Compound	Symmetry	System	Functional	Remark	Result
o-hafnium oxide	Pca2₁	vacant oxygen site neighboring strontium incorporated on the hafnium sublattice (VO–SrHf), charge +1, spin 1/2, on the O site with 3 Hf at a mean 2.10 Å, about C1 symmetry, nucleus: Sr with 7 O at 2.30 to 2.72 Å, part of the defect, 2.67 Å from the atom with the most spin	PBEsol on HSE06 geometries	this charge is never the stable one; the electron may be partly the host's own	C_Q(⁸⁷Sr) -117 MHz; Voronoi spin population of the atom 0.008 electrons
O on C's site with added H near the interface of SiO2 on 4H-SiC(11-20)	-	2.5 Å into the 4H-SiC from interface 1	HSE06	one site in one model	spin-only total magnetic moment of the supercell, charge state 0 1 Bohr magnetons; largest atomic Hirshfeld spin population, on Si, charge state 0 0.41 Bohr magnetons
antipolar orthorhombic (Pbca) Hf₀.₅Zr₀.₅O₂ co-doped with 6.25 cat.% Mg and 12.5 cat.% Ta	-	stress-free, one quasi-random Hf13Zr13Ta4Mg2O64 cell	r2SCAN+rVV10	not checked against measurements	min(a_pc, b_pc, c_pc) 4.986 Å; intermediate pseudocubic lattice constant 5.045 Å; largest pseudocubic lattice parameter 5.214 Å
P21/c Hf₀.₅Zr₀.₅O₂ co-doped with 12.5% La and 6.25% Ti on the cation sublattice, charge-compensated by vacancies on 3.12% of O sites	-	stress-free, one quasi-random Hf13Zr13La4Ti2O62 cell	r2SCAN+rVV10	-	mean bond length around Ti 1.968 Å
reaction Ru(acac)3* + H* → Ru(acac)2* + Hacac* on Al/Ru-terminated RuAl(110)	-	Hacac: acetylacetone (enol), acac: acetylacetonate	harmonic transition-state theory on RPBE//rev-vdW-DF2	the path may rise further; the barrier may be far too high, as the path may not begin at the reactant's lowest pose; only an estimate, as no saddle converged	log10 of the forward rate constant in site⁻¹ s⁻¹ at 200 °C and unit coverages -11.7; log10 of the forward rate constant in site⁻¹ s⁻¹ at 300 °C and unit coverages -7.7; log10 of the forward rate constant in site⁻¹ s⁻¹ at 400 °C and unit coverages -4.8; log10 of the reverse rate coefficient in s⁻¹ per surface site at 300 °C, for unit coverages of the reacting species -3.6
gas-phase dissociative electron attachment e⁻ + MgCp(tBu) → MgCp⁻ + tBu	-	-	ωB97M-V//ωB97X-D3(BJ)	not checked against measurements	thermochemical threshold at 0 K 1.14 eV
In-Ga-Zn oxide (amorphous, 1:1:2 metal atomic ratio)	-	In atom (with a share of the trapped electrons; neighbours O at 2.15, 2.24, 2.32 and 2.33 Å; nearest metal Zn at 2.67 Å; 1.89 Å from the defect) at an O vacancy with one H 3.7 Å away (charge -1; as H on metal; the missing O was bonded to 2 Ga and 1 Zn; the metals nearest to the vacant site are Zn at 1.4 Å, In at 1.9 Å, Zn at 2.3 Å, Ga at 3.0 Å and Zn at 3.3 Å)	LAK ΔSCF on r2SCAN geometries	not checked against measurements; a learned potential made the glass; metals trap two of the electrons, and in HSE06 such forms are almost never as stable as charge +1; without the cell's charged background, about 0.2 eV higher per unit of positive charge	core-electron binding energy shift ΔCEBE of In 3d from the In mean in the defect-free film -0.39 eV
uncovered (0001) face of ruthenium	-	N atom (in C2H6N; bonded to 2 C, and to 2 Ru of the surface) of the adsorbed product of the step SiMe3(NMe2) → SiMe3* + NMe2*, coverage 0.99 per nm²	r2SCAN ΔSCF on r2SCAN+rVV10 geometries	not checked against measurements; the product may have lower forms	core-level N 1s binding-energy shift (relative to N bonded to 2 C and Si in gaseous SiMe3(NMe2), after adding the adsorbate-free surface's work function) -0.25 eV
Sn diffusion along the coincidence interface of Cu(111) with Ta-terminated trigonal Ta2N(0001)	-	matched at 13:9 surface cells, rotated by 13.9°, Ta2N strained by -1.2% and -1.2%	PBEsol	the same calculation in r2SCAN missed its lab check; an idealized interface	energy difference between substitutional Sn and the most stable state of Sn there 0.00 eV; excess energy of the Sn_Cu–V_Cu defect complex over the most favorable Sn state there 0.29 eV
clean Ir(111) single-crystal surface	-	ordered monolayer of the carboxylic acid C13H23F3O2 (R-COOH → RCOO* + ½ H2, R = 12,12,12-trifluorododecyl), 3.93 molecules per nm², 1 per cell	BEEF-vdW on rev-vdW-DF2 geometries	this kind of calculation missed its lab check; such changes were mostly too negative	work function shift ΔΦ on coating -0.63 eV
O vacancy near the interface between amorphous SiO₂ and monolayer MoS₂, SiO₂ on top	-	3.5 Å into the amorphous SiO2 from interface 2, at a site bonded to 2 Si, Fermi level at the VBM of monolayer MoS2, against O2 molecules	HSE06+D3(BJ)	one site in one model; not checked against measurements	formation energy of the 0 charge state 5.95 eV
CH₂CCHC(CH₂)O on Al/Cu-terminated η2-CuAl(001) (axis setting b < c < a)	-	-	rev-vdW-DF2	this method missed its lab check	energy of formation from CH₄(g), H₂O(g) and H₂(g) 4.45 eV
titanium monosilicide (TiSi)	Pnma	suspended 1.06 nm diameter [001]-oriented nanowire, 30 atoms per repeat, as Ti15Si15	PBEsol on rescaled r2SCAN geometries	not checked against measurements	formation energy per atom relative to the parent bulk crystal at 0 K 0.742 eV atom⁻¹; (E − E_bulk)/A at 0 K (A the nominal surface area) 2.16 J m⁻²
uncovered (110) face of molybdenum	-	W atom (bonded to 4 N, and to Mo of the surface) of intact adsorbed W(NtBu)2(NMe2)2, coverage 0.65 per nm²	r2SCAN on r2SCAN+rVV10 geometries	partly dissociated, with a bond stretched by over 18%; at best metastable, as a reacted form is lower	atoms-in-molecules (AIM) charge on W in the ground state 1.50 e; QTAIM charge of W in the presence of the core hole, including the hole's charge 1.10 e; ΔN_Bader of the adsorbate (core-hole state minus ground state, overestimates charge transfer) 1.11
bare wurtzite ZnO(10-10)	-	ordered monolayer of the alcohol C10H5F17O (R-OH → RO* + H*, R = 1H,1H,2H,2H-perfluorodecyl, H* on a surface anion), 1.99 molecules per nm², 1 per cell	BEEF-vdW on rev-vdW-DF2 geometries	not checked against measurements	reaction energy per molecule relative to the uncoated surface and gas-phase molecules (negative = favorable) -2.02 eV
In-Ga-Zn oxide (amorphous, 1:2:1 metal atomic ratio)	-	Ga atom (neighbours O at 1.90, 1.92, 2.06 and 2.12 Å; H at 1.60 Å; nearest metal Zn at 2.86 Å; 1.6 Å from the defect) at interstitial H (charge -1; as H on metal; nearest metals Ga at 1.6 Å, In at 2.1 Å, Zn at 2.9 Å, Zn at 3.4 Å and Zn at 3.4 Å)	HSE06 ΔSCF on r2SCAN geometries	not checked against measurements; a learned potential made the glass; usually not the lowest form at this charge; includes a lasting rearrangement of the glass; without the cell's charged background, about 0.2 eV higher per unit of positive charge	core-electron binding energy shift ΔCEBE of Ga 2p from the Ga mean in the defect-free film 0.08 eV
Si-Si bond cleavage in Si(SiH₃)(OH)₂-SiH₃ (a cluster model of silicon) by HF₂⁻ in aqueous solution	-	1 further explicit water, etchant at 1 mol/L, associative path	DLPNO-CCSD(T)/CBS//B3LYP-D4 plus ωB97M-V/SMD solvation	this method missed its lab check; with so few waters the separated reactants lie too high, so the etchant seems too reactive	complexation free energy at 25 °C (reactant complex minus separated reactants) 8.9 kJ mol⁻¹; relative free energy ΔG of the adduct IM1 at 25 °C (separated reactants taken as zero) 28.2 kJ mol⁻¹; ΔG‡ of TS2 (Si–Si scission, 25 °C) measured from the separated reactants 57.2 kJ mol⁻¹; G_rel of intermediate 2 after bond scission and attachment of a new group to the center (25 °C, reference: separated reactants) 36.1 kJ mol⁻¹; ΔG(TS3, 2 H transfers) vs. separated reactants at 25 °C 41.1 kJ mol⁻¹; Gibbs free energy of the product complex relative to the separated reactants at 25 °C -101.6 kJ mol⁻¹
hydroxylated anatase TiO2(001), with 4.7 terminal OH per nm²	-	C atom (in C12H30N3Ti; bonded to 3 H and C; one of 6 alike) of the adsorbed product of the step O-H* + Ti(NEt2)4 → O-Ti(NEt2)3* + HNEt2, coverage 0.78 per nm²	r2SCAN+rVV10	the real surface's full reconstruction is left out; the product may have lower forms	C–H bond length 1.09 Å; bonded C–C distance 1.52 Å; height z (z = 0 at the top heavy atom of the adsorbate-free surface) 2.8 Å
cubic diamond (carbon)	-	interstitial hydrogen atom neighboring nitrogen on a lattice site (Hᵢ–N_C), charge +1, C3v symmetry, atom: the defect's H, with 1 N and 1 C as neighbours	r2SCAN	-	on-site force constant along the stiffest axis (all other atoms fixed) 24.5 eV/Å²; intermediate principal value of the onsite force-constant tensor Φ_ii (all other atoms clamped) 4.64 eV/Å²; smallest eigenvalue of the on-site force-constant matrix with all other atoms held fixed 4.60 eV/Å²; decrease in harmonic zero-point energy on replacing hydrogen with deuterium 86 meV
amorphous ternary oxide containing gallium and zinc in a mole ratio of 1 to 1	-	O atom (neighbours Ga at 1.91 Å (which has 4 O), Zn at 2.01 Å (5 O), Zn at 2.03 Å (4 O), Zn at 2.09 Å (4 O); 3.14 Å from the defect) at an O vacancy holding two H (charge 0; as two H on metals; the missing O was bonded to 2 Ga and 1 Zn; nearest metals Ga at 1.7 Å, Ga at 2.9 Å, Ga at 3.1 Å, Zn at 3.6 Å and Ga at 3.7 Å)	r2SCAN	not checked against measurements; a learned potential made the glass; includes a lasting rearrangement of the glass; with the core hole its sign may differ	initial-state ΔBE(O 1s) vs. the O mean in the defect-free film 0.77 eV; initial-state contribution to the O 1s binding energy shift, referenced to the same atom with no defect present 1.28 eV
SrTiO₃(001) (tetragonal, TiO₂-terminated), bare before adsorption of 14.9 HF per nm²	-	1.21 nm² cell	r2SCAN+rVV10	a rebuilt layer, which a real surface needn't reach; from a provisional projection	mean ICOHP of the intact back bonds to Sr, Ti before the modification (surface O bonded to 1 H of the added atoms) -2.64 eV; mean ICOHP of the intact back bonds to Sr, Ti after the modification (surface O bonded to 1 H of the added atoms) -1.60 eV
hafnium diboride (HfB₂)	P6/mmm	(0001) cleavage, AlB2-type structure, cut between atomic planes 1.74 Å apart, with B outermost on one side and Hf on the other	r2SCAN	not checked against measurements; r2SCAN probably overstates the clean faces' magnetism	relaxed cleavage energy (sum over both faces, 1×1 cell) 8.26 J m⁻²; rigid W_sep (both faces together, unrelaxed) 8.48 J m⁻²; theoretical cohesive strength for rigid-block separation 52.1 GPa; opening displacement at peak traction 0.67 Å; rigid separation energy per cut bond 0.75 eV
(101)-oriented alpha-cristobalite SiO₂ with a silanol number of 4.9 OH/nm2 (all single silanols)	-	reaction O-GaEt2* + N2O → O-GaEt(OEt)* + N2 (oxidant's insertion; following O-H* + GaEt3 → O-GaEt2* + C2H6; the grafted Ga is bonded to one O and one OH of the surface), 1.63 nm² cell	r2SCAN+rVV10	-	E_HOMO (slab, vs. vacuum, before reaction) -6.14 eV; slab LUMO energy relative to vacuum before the reaction step -1.47 eV; μ_z(TS) − μ_z(initial surface) per cell with z pointing out of the surface 0.21 e Å
one helium atom introduced into the amorphous Ta₄N₅ structure	-	mean over cells, no tunneling	PBEsol + harmonic transition-state theory on rescaled r2SCAN geometries and vibrations	not checked against measurements; a cell of the glass isn't fully settled; the settled glass's own saddles weren't calculated, which makes the barrier unsure; for H in metallic glasses such barriers are mostly above the measured ones; a learned potential made the glass; may be off by several orders of magnitude	log₁₀[D(25 °C)/(m²/s)] -52.7; log₁₀[D(100 °C)/(m²/s)] -43.4; log₁₀[D(400 °C)/(m²/s)] -27.0